Simulation summary

Compound  Space group  System  Method  Remark  Result
GaMg2  P63/mmc  -  MS2  -  electronic DOS in a window of about ±0.2 eV centered on the Fermi energy 0.357 states/eV per atom
AgGaSTe  I212121  -  DD-r2SCANH  -  computed largest energy gap near the Fermi level 1.757 eV; computed gap between the highest occupied and lowest unoccupied levels 1.757 eV
tricobalt nitride (Co3N)  P6322  P replacing N (PN), on 1 of 6 sublattice sites  r2SCAN  -  electronic DOS in a window of about ±0.4 eV centered on the Fermi energy 0.840 states/eV per atom; spin polarization near EF -57.95 %; total magnetization of the cell 22.64 μB; highest spin moment of any atom 1.399 μB
Au4InZn3  Pmma  Al replacing In (AlIn), on 1 of 4 sublattice sites  MACE-MPA-0 (machine-learned potential)  -  substitution energy E_sub -0.7 eV
AuCuInIrSc4  P2/m  -  HSE06  -  formation energy -0.7 eV per atom
N8Si3Sn3  Cc  -  r2SCAN  -  highest zone-center phonon frequency of the computed cell 995.7 cm⁻¹
Au2Sb  P63/mmc  (11-20) surface, 4.2 Å thick layer  r2SCAN  doubtful  electronic DOS in a window of about ±0.2 eV centered on the Fermi energy 0.560 states/eV per atom
wurtzite indium arsenide  -  Au replacing In (AuIn), on 1 of 18 sublattice sites  r2SCAN  -  computed gap between the highest occupied and lowest unoccupied levels 0.000 eV
Li2PbS2Se2Sn  C2  Sb replacing S (SbS), on 1 of 8 sublattice sites  r2SCAN  -  total magnetization of the cell 1 μB; highest spin moment of any atom 0.382 μB
La3Ru2Zn9  C2/m  neutral Ru-on-La antisite (RuLa) (17-fold site), 28-atom supercell, referenced to the pure elements  MACE-MPA-0 (machine-learned potential)  -  formation energy 3.1 eV
As6Ga8PSb  Pm  -  r2SCAN  -  lattice parameter along the a axis 6.981 Å; unit-cell edge length b 4.031 Å; cell parameter along the c axis 13.36 Å
Ba2MgZnGe2  C2/m  -  r2SCAN+D3(BJ)-ATM  doubtful: it includes the strain energy of another functional's geometry  formation energy -0.6 eV per atom